Calculated properties

With LMBJ, we obtain for AsBCa3O3 (space group P63/mmc) an effective mass of electrons of 1.20 m_e. Calculations on GaGeP (space group P3m1) with HSE06 hybrid DFT yield an effective mass of electrons of 0.17 m_e. Calculations on Al2B2GaP5 (space group Cm) with DFT (PBEsol) (remark: doubtful: the gap is so narrow that the bands may be inverted) yield an effective mass of electrons of 0.32 m_e. With DFT (PBEsol), we obtain for B2Li2O6Zr (space group R-3m) an effective mass of electrons of 0.77 m_e. Calculations on AuBa2P (space group R3m) with DFT (PBEsol) yield an effective mass of electrons of 0.39 m_e. Calculations on MgSc2Se4 (space group R-3m) with rVV10 yield an effective mass of electrons of 1.91 m_e. With r2SCAN meta-GGA, we obtain for Cd3HgMgO5 (space group P1) (remark: doubtful: the gap is so narrow that the bands may be inverted) an effective mass of electrons of 0.08 m_e. Calculations on CCaFO3Rb (space group P-6m2) with r2SCAN+D3(BJ) yield an effective mass of electrons of 0.57 m_e. Calculations on Cd6S3SeTe2 (space group P3m1) with MGGAC yield an effective mass of electrons of 0.18 m_e. Calculations on F6KSb (space group R-3) with optB88-vdW yield an effective mass of electrons of 0.90 m_e. Calculations on Cd2Zn2S3Se (space group R3m) with r2SCAN+D4 yield an effective mass of electrons of 0.16 m_e. With PBEsol+U, we obtain for Ag2CdGeS2Se2 (space group P1) an effective mass of electrons of 0.07 m_e. With HSE06 hybrid DFT, we obtain for F6LiNaPd (space group P312) (remark: doubtful) an effective mass of electrons of 3.76 m_e. With r2SCAN+rVV10, we obtain for AsCoO4 (space group C2/m) an effective mass of electrons of 1.11 m_e. Calculations on ZnN6 (space group C2) with optB88-vdW (remark: doubtful) yield an effective mass of electrons of 1.52 m_e. With LAK, we obtain for O6PbSc2Sn (space group R3) an effective mass of electrons of 0.77 m_e. Calculations on AlHgKS4Zn (space group C2) with r2SCAN meta-GGA yield an effective mass of electrons of 0.26 m_e. With vdW-DF3-opt2, we obtain for F6HfKTl (space group P312) an effective mass of electrons of 1.21 m_e. Calculations on Ag2CdGeS3Se (space group Cm) with r2SCAN meta-GGA yield an effective mass of electrons of 0.14 m_e. Calculations on CuCNSe (space group P63mc) with r2SCAN meta-GGA (remark: doubtful) yield an effective mass of electrons of 0.54 m_e. Calculations on GaNaO8Se2 (space group C2/m) with r2SCAN meta-GGA yield an effective mass of electrons of 0.51 m_e. Calculations on BaCuLaSe3 (space group Cmcm) with DFT (PBEsol) yield an effective mass of electrons of 0.69 m_e. With r2SCAN meta-GGA, we obtain for GeSi3Sn4 (space group Cm) (remark: doubtful) an effective mass of electrons of 0.05 m_e. Calculations on AgBeCuSnTe4 (space group I-4) with HISS+SOC yield an effective mass of electrons of 0.24 m_e. With SCAN+rVV10, we obtain for Ca2Ga2O5 (space group Fmmm) an effective mass of electrons of 0.33 m_e. Calculations on BiBr3Cl3CsHg (space group P1) with DFT-LDA yield an effective mass of electrons of 0.93 m_e. With r2SCAN meta-GGA, we obtain for MgLa2ZrO6 (space group R-3) an effective mass of electrons of 2.19 m_e. With r2SCAN meta-GGA, we obtain for Ba2AgSb (space group R3m) an effective mass of electrons of 0.43 m_e. Calculations on Ca6S8Sn (space group Fm-3m) with DFT (PBEsol) yield an effective mass of electrons of 0.33 m_e. With PBEsol+D3, we obtain for Bi4O4STe (space group Cmmm) (remark: doubtful: the gap is so narrow that the bands may be inverted) an effective mass of electrons of 0.15 m_e. Calculations on Sr2In2O5 (space group I-42m) with DFT (PBEsol) yield an effective mass of electrons of 0.30 m_e. With DFT (PBEsol), we obtain for Bi2In2O7Sr (space group R32) an effective mass of electrons of 1.21 m_e.